Calculated properties

otherwise H-covered Si(001)-2×1 with rebonded SB steps, reaction Si2H6(g) → SiH3* + SiH3* (dissociative adsorption) at two neighbouring rebonded atoms at a step's foot (bare Si and bare Si), 4.73 nm² cell
functional: HSE06-D3(BJ)//r²SCAN+rVV10
remark: not checked against measurements
E_ads before reaction (negative = bound): -0.59 eV
reaction energy ΔE, separated reactants → product: -2.96 eV

bare monoclinic HfO2(001), etch step CH2F2(g) → CH2F (on 1 Hf and 1 O) + F (on 2 Hf) (CH2F2 breaking its C-F bond), 1.06 nm² cell
functional: RPBE//r²SCAN+rVV10
remark: not checked against measurements; the surface is metastable, as it has a lower form
E_ads before reaction (negative = bound): 0.01 eV
ΔE_rxn (separated reactants → product): -2.17 eV